Within DFT-r2SCAN, Ta substituting for Ti at the (113) twin boundary in C54 TiSi2 (most stable site, one solute atom per 0.72 nm², with a the shortest axis and c the longest) is found to have a smallest Ta-Si spacing around the Ta solute of 2.50 Å, a smallest Ta-Ti spacing around the Ta solute of 3.15 Å, a QTAIM charge of the Ta solute of 0.86 e and a tantalum solute atomic volume from Voronoi analysis of 14.4 Å3.